First-principles data

Zr2Te [C2/m] was studied in DFT-r2SCAN, where its lattice constant a equals 15.45 Å, its lattice constant b equals 3.849 Å, its lattice constant c equals 10.18 Å, its density equals 6.802 g/cm³, its mean distance to the nearest neighbour equals 2.961 Å and its β of the conventional cell equals 90.00 °. A substitutional tin impurity at the aluminum site in aluminate sodalite Sr4Al6O12S (substitution level 1/12) was studied in DFT-r2SCAN, where its net spin moment of the cell equals 1 μB and its largest spin moment on one atom equals 0.125 μB. Within DFT (LDA), trichromium dicarbide [R-3c] (remark: without LO-TO splitting) is found to have a top optical phonon of 739 cm⁻¹. A (001) film of Ta3Mo (about 11 Å thick ({332} on the underlying cubic axes), with W for the outermost Ta) was studied in rMS-RPBEl, where its density of states within about 0.2 eV of the Fermi level equals 0.770 states/eV per atom. AgSbS2 [P2/c] was studied in DFT-HSE06, where its energy of formation equals -0.20 eV per atom. When AgSbS2 (phase not stated) is measured, the formation enthalpy is -103 kJ/mol (298 K, EMF). CsRbO2Cl [Cm] was studied in DFT-HSE06, where its theoretical band gap equals 0.00 eV. Within PBEsol+DMFT, TaNi2Au [Fmmm] is found to have a largest lasting moment of a d shell in the paramagnet of 0.114 μB, a largest instantaneous moment of a d shell of 1.028 μB and a mass enhancement of the quasiparticles of 1.242. Within PBEsol+D3(BJ), Ba2SiSSe3 [P21/m] (remark: doubtful: it includes the strain energy of another functional's geometry) is found to have an energy of formation of -1.63 eV per atom.